{"formula": "ordered Ga0.5Al0.5N (010) surface", "sg": "Cm", "case": "4.7 Å thick", "xc": "HSE06@PBE", "electron affinity [eV]": 3.44}
{"formula": "CaPdAuGa2", "case": "(100) film, about 8 Å thick (on the ordered crystal's own axes), with Cu for the outermost Au", "xc": "HSEsol", "density of states within about 0.2 eV of the Fermi level [states/eV per atom]": 0.454}
{"formula": "InGa4BAs6", "sg": "P-4m2", "case": "neutral missing As atom (VAs) (next to 4 Ga), 24-atom simulation cell, with respect to the elemental phases", "xc": "HSE06", "remark": "doubtful: it includes the strain energy of another functional's geometry", "formation energy [eV]": 3.40}
{"formula": "BaPtZn3", "sg": "Cmc21", "xc": "PBEsol", "density of states within about 0.2 eV of the Fermi level [states/eV per atom]": 0.559, "shear modulus (Hill average) [GPa]": 14.40, "Young's modulus (Hill average) [GPa]": 39.86, "Poisson's ratio (Hill average)": 0.384, "longitudinal speed of sound in a polycrystal [km/s]": 3.021, "transverse speed of sound in a polycrystal [km/s]": 1.312}